When V_O defect in the interface region of a-HfO₂ on a-In₂O₃ (4.2 Å deep in the a-HfO₂ layer measured from interface 2, bonded to 3 Hf) is calculated with hybrid DFT (HSE06) (remark: one site in one model; shallow levels aren't counted; a lower structure may be missing), the stable charge across the gap of amorphous In2O3 is 2 e.